Calculated properties

* Ga2Se2S3 (space group Cm, #8): PET-MAD-S 1.6 (machine-learned potential) ΔEf -0.51 eV per atom
* Sc4AuGa3 (space group P4/mmm, #123), (110) facet, 4.7 Å film: DFT (r2SCAN) average nearest-neighbor distance 2.821 Å, film thickness t from the outermost nuclear positions 2.656 Å, smallest interatomic separation 2.744 Å
* CaMo2Ge2C (space group P4/mmm, #123), B_C defect, 1 in 4: BEEF-vdW N(E) within ~0.4 eV of EF 0.481 states/eV per atom
* RhPoAt (space group C2/m, #12), isolated sheet, 1 layer: HSE06+D3(BJ) EA 3.72 eV
* AuCu5Sn6 (space group P-31m, #162), (11-20) facet, 3.6 Å film: HISS (remark: doubtful: it includes the strain energy of another functional's geometry) E_surf 0.65 J/m^2
* Zr5TiZn6 (space group Cmmm, #65), (010) facet, 13.8 Å film: HSE12 work function φ 3.98 eV
* La4Bi2AsN2 (space group C2/m, #12): DFT (r2SCAN) (remark: doubtful) N(E) within ~0.2 eV of EF 0.265 states/eV per atom
* Cr2CoB2 (space group P4/mbm): PBEsol+DMFT largest lasting magnetic moment of any d shell in the paramagnetic regime 0.544 μB, max. instantaneous d moment 1.951 μB, quasi-particle mass in units of the bare band mass 1.729
* Ca2ScPt7P3 (space group I-4m2, #119), Ne_i^{0} defect, 26-atom cell: BEEF-vdW N(E) within ~0.4 eV of EF 0.330 states/eV per atom
* V2MoTe6 (space group C2/m, #12), isolated sheet, 2 layers: rVV10 cleavage energy Ecl 0.48 J/m^2
* In2AsPS6 (space group Imm2, #44): SevenNet-l3i5 (machine-learned potential) ΔEf -0.14 eV per atom
* Mg4SnTeSe4 (space group Cm, #8): DFT (r2SCAN) CBM effective mass 0.88 m_e
* Ag2HgGeTe2Se2 (space group P1, #1): DFT-PBEsol a 6.132 Å, b-axis length 6.119 Å, lattice parameter c 7.484 Å, crystallographic density Dx 6.608 g/cc, average nearest-neighbor distance 2.546 Å, mean bond length at the Te site for 4-fold coordination 2.726 Å
* Be2CuGaSe4 (space group I-42m, #121), Mg_Cu defect, 1 in 4: hybrid DFT (HSE06) calculated largest gap near EF 2.253 eV, calculated energy separation between the highest filled and lowest empty states 0.000 eV
* Fe2Pd8Al (space group C2/m, #12), (001) facet, 11.6 Å film: DFT-PBEsol net magnetic moment μ 0.74 μB per atom
* MgHg2Zn2Se5 (space group I-4m2), (100) surface, 8.3 Å film: hybrid DFT (HSE06) EA 4.09 eV
* LaIr4Se8 (space group R-3m, #166), P_Se defect (site 1 of 2), 1 in 16: PET-OMAD-S (machine-learned potential) substitution energy E_sub 0.38 eV
* Hf2ZrSnSe8 (space group P2/m, #10), Sb_Se defect (site 3 of 4), 1 in 16: rVV10 (remark: doubtful: this method may have relaxed the cell to another structure than the given one) N(E) within ~0.4 eV of EF 0.202 states/eV per atom
* W5RuIr4 (space group P4/mmm, #123): hybrid DFT (HSE06) N(E) within ~0.2 eV of EF 0.410 states/eV per atom
* SrYAgSSe2 (space group Cmcm, #63), (110) facet, 3.9 Å film: MS1 ionisation energy 4.80 eV
* SrWO4 (space group P2/c, #13): HISS calculated electronic band gap 5.54 eV
* delta-Al3Ni2 (space group P-3m1), Pt substituting for Ni, 1 in 12: hybrid DFT (HSE06) N(E) within ~0.4 eV of EF 0.196 states/eV per atom
* NiAg2Cu5 (space group Pmmm, #47), Li_Cu defect (next to 2 Ag and 10 Cu), 1 in 20: DFT (LDA) (remark: doubtful: it includes the strain energy of another functional's geometry) substitution energy E_sub -0.34 eV
* W3Ru3Pt2 (space group Pmmm, #47), V_Pt^{0} defect, 32-atom cell, from the pure elements: OFR2 (remark: doubtful: it includes the strain energy of another functional's geometry) E_f 3.95 eV